Simulation summary

[r2SCAN+rVV10 shifted to the HSE06 gap] Cs2PbTeSe [P2_1/m]: theoretical onset above band gap = 0.28 eV, onset of direct absorption at 10 per μm = 2.50 eV, direct absorption at 589 nm = 7.0 per μm, efficiency of an ideal solar cell 0.5 μm thick by direct absorption = 20.1 %
[r²SCAN] IrCu2Zn5 [I4/mmm]: resistivity times mean free path along worst axis = 17.9 ×10⁻¹⁶ Ω m²
[r²SCAN] TiMn2Pt9 [P4/mmm]: net moment = 0.8 μB per atom
[r2SCAN+rVV10] SrLaSe2 [P4/mmm]: permittivity at 633 nm (ε1) = 1.0, permittivity at 633 nm (ε2) = 2.5
[r2SCAN+U] SrGaWO5 [C2/c]: hole mass (along c) = 0.87 m_e, hole mass (along b) = 25 m_e, hole mass (normal to the bc plane) = 32 m_e
[r2SCAN+rVV10] Ba4Pd [I4/mmm]: bulk modulus = 12 GPa
[r²SCAN] Sc4MgNi5 [P4/mmm]: states at the Fermi level per eV per atom of its element (Sc 3d) = 0.49, states at the Fermi level per eV per atom of its element (Ni 3d) = 0.42
[r2SCAN+rVV10] indium telluride chloride [P2_1/c]: energy above hull = 1 meV/atom, cohesive energy = 3.04 eV/atom, density = 4.98 g/cm³, formation energy with spin-orbit coupling = -0.878 eV/atom
[r²SCAN] LiCaP3O9 [P-1]: bulk modulus = 55 GPa
[HSE06] RbK2AcF6 [C2/m]: theoretical least direct gap = 7.40 eV, theoretical band gap with spin-orbit coupling = 7.17 eV, theoretical least direct gap with spin-orbit coupling = 7.17 eV
[r²SCAN] Sr2CuGe3 [Fmmm]: elastic constant (C44) = 34.8 GPa, elastic constant (C55) = 57.3 GPa, elastic constant (C66) = 34.8 GPa
[r²SCAN] V2Pd3Pt4 [C2/m]: elastic constant (C11) = 329 GPa, elastic constant (C12) = 174 GPa, elastic constant (C13) = 144 GPa, elastic constant (C22) = 301 GPa, elastic constant (C23) = 183 GPa, elastic constant (C33) = 348 GPa
[r²SCAN] MgRh4Ga3 [R-3m]: resistivity times mean free path along worst axis = 21.3 ×10⁻¹⁶ Ω m²
[r2SCAN+U shifted to the HSE06 gap] SrGaMoO5 [C2/c]: refractive index at 589 nm (along c) = 1.02, refractive index at 589 nm (along b) = 2.16, refractive index at 589 nm (perpendicular to the bc plane) = 2.25
[r²SCAN] Li6Ru2O7 [P-1]: mean spins with what they induce (Ru) = 2 μB
[r²SCAN] Ti10FeAs5 [I422]: field gradient Vzz (Fe) = 4.08 ×10²¹ V/m², field gradient's asymmetry (Fe) = 0.08
[r²SCAN] YZrIn6 [P4/mmm]: unscreened plasma energy of free electrons = 5.21 eV, lowest plasmon = 12.59 eV, plasmonic quality −ε1/ε2 at 633 nm = 0.20, sunlight absorbed by an opaque piece = 33 %, daylight through a 10 nm film = 16 %, width of hyperbolic range = 0.00 eV
[r²SCAN] Ba2Au2Zn15 [R-3m]: plasma frequency = 4.19 eV, rms Fermi velocity = 5.55 ×10⁵ m/s, resistivity times mean free path = 16.9 ×10⁻¹⁶ Ω m², lowest plasma frequency = 3.82 eV, highest plasma frequency = 4.84 eV, resistivity times mean free path along best axis = 13.0 ×10⁻¹⁶ Ω m²
[r2SCAN+rVV10] Ba8As5H [I-4]: electron mass (in the ab plane) = 1.6 m_e, electron mass (along c) = 2.0 m_e
[r²SCAN] ScTiIrCu [F-43m]: permittivity at 633 nm (ε1) = -4.0, permittivity at 633 nm (ε2) = 16
[r²SCAN] Ag2Au4Zn5 [C2/m]: states at the Fermi level per eV per atom of its element (Ag 4d) = 0.046, states at the Fermi level per eV per atom of its element (Au 5d) = 0.062, states at the Fermi level per eV per atom of its element (Zn 3d) = 0.005
[r²SCAN] Y4NiPt3 [Pm]: interband ε2 (3 eV) = 12, interband ε2 (5 eV) = 7.5
[r²SCAN] Ir3Si7 [Im-3m]: volume = 15 Å³ per atom
[r2SCAN+rVV10] C36H44 [P-1]: distance to the next valence band = 0.13 eV